DFT results

Calculations on tetragonal Hf₀.₅Zr₀.₅O₂ in P42/nmc with Y at 12.5% and Ge at 6.25% of the cation sites and O vacancies at 3.12% of the O sites for charge neutrality (unstressed, disorder represented by a single Hf₁₃Zr₁₃Y₄Ge₂O₆₂ quasirandom cell) with DFT (r2SCAN) (remark: not checked against measurements; the tetragonal cell is distorted, and is tetragonal only on average) yield a mean optical dielectric constant of 4.70.